{"compound": "Si-I", "system": "Au on a lattice site, spin magnetic moments of 2 and 1 μB in charge states +1 and 0, respectively", "method": "r2SCAN + one-dimensional multiphonon theory with HSE06 coupling", "remark": "the spin is unsure; a lower electronic state was found; from an extrapolated curve; such values missed their lab check badly, and real capture can be far faster", "direct multiphonon capture cross-section at 300 K (hole capture at charge 0) [cm²]": 8e-15}
{"compound": "orthorhombic Pca2₁ Hf0.5Zr0.5O2", "system": "ε = +3% (biaxial), (001) film, Hf16Zr16O64 SQS supercell, uniform P reversal, oxygen moving across the cation planes via a Pbcm structure", "method": "LDA", "remark": "the same calculation in r2SCAN+rVV10 missed its lab check; real films switch at far lower fields", "intrinsic coercive field from the path's steepest slope (forward) [MV/cm]": 14.4, "intrinsic coercive field from the path's steepest slope (backward) [MV/cm]": 14.4}